DFT results

SnSTe in P$\bar{6}$m2 / HSE (remark: doubtful: it includes the strain energy of another functional's geometry) / formation energy from the elements: 0.1 eV atom⁻¹
Pt$_2$CoSc$_3$ in P4/mmm / r²SCAN / formation energy from the elements: -1.0 eV atom⁻¹
GaAl3AsSb3 in R3m / PET-OMAD-S (machine-learned potential) / formation energy from the elements: -0.2 eV atom⁻¹
InGaPBi in P222$_1$ / HSE (remark: doubtful: it includes the strain energy of another functional's geometry) / formation energy from the elements: -0.1 eV atom⁻¹
Ni$_2$Ti$_2$GeSi in R3m / LDA / formation energy from the elements: -0.8 eV atom⁻¹
Na$_4$KBr$_5$ in R$\bar{3}$m / LDA / formation energy from the elements: -1.9 eV atom⁻¹
Zr$_2$N$_2$Te in P6$_3$/mmc / GGA-PBEsol / formation energy from the elements: -1.5 eV atom⁻¹
LuSbO$_3$ in R3m / rVV10 / formation energy from the elements: -2.6 eV atom⁻¹
VNbB$_2$ in Pmc2$_1$ / r²SCAN / formation energy from the elements: -0.8 eV atom⁻¹
Heusler Co2MnTi in Fm-3m / r2SCAN+rVV10 (remark: doubtful) / formation energy from the elements: -0.4 eV atom⁻¹
MgZn2Se2Te in P3m1 / HSE / formation energy from the elements: -0.9 eV atom⁻¹
Mg$_4$CsP$_3$ in P4/mmm / MACE-MPA-0 (machine-learned potential) / formation energy from the elements: -0.7 eV atom⁻¹
CuRhTi in C2/c / rev-vdW-DF2 (remark: doubtful: it includes the strain energy of another functional's geometry) / formation energy from the elements: -0.5 eV atom⁻¹
TiW$_2$HfSi$_4$ in Pm / MACE-MPA-0 (machine-learned potential) (remark: doubtful: it relaxed to a cell whose proportions differ from the given one's by over 8%) / formation energy from the elements: -0.4 eV atom⁻¹
TiSi$_2$C$_3$ in P3m1 / SCAN / formation energy from the elements: -0.3 eV atom⁻¹
AlInS$_2$ in Ima2 / r2SCAN+D3(BJ) / formation energy from the elements: -1.0 eV atom⁻¹
AlPt$_2$MgCa in I$\bar{4}$m2 / HSE (remark: doubtful: it includes the strain energy of another functional's geometry) / formation energy from the elements: -1.0 eV atom⁻¹
AgBa$_2$As in R$\bar{3}$m / PET-MAD-S 1.6 (machine-learned potential) / formation energy from the elements: -0.9 eV atom⁻¹
PtSn3S7Se in R3m / rSCAN (remark: doubtful: it includes the strain energy of another functional's geometry) / formation energy from the elements: -0.5 eV atom⁻¹
MoTa$_3$As$_4$ in C2 / PET-OMAD-S (machine-learned potential) / formation energy from the elements: -0.5 eV atom⁻¹
CuHfGe in P6$_3$/mmc / GGA-PBEsol / formation energy from the elements: -0.5 eV atom⁻¹
CaAs$_2$ in P2$_1$/m / MS2 (remark: doubtful: it includes the strain energy of another functional's geometry) / formation energy from the elements: -0.8 eV atom⁻¹
RhCu in Pm-3m / TPSS / formation energy from the elements: 0.2 eV atom⁻¹
BaPd2Al3 in P6/mmm / SCAN (remark: doubtful: it includes the strain energy of another functional's geometry) / formation energy from the elements: -0.7 eV atom⁻¹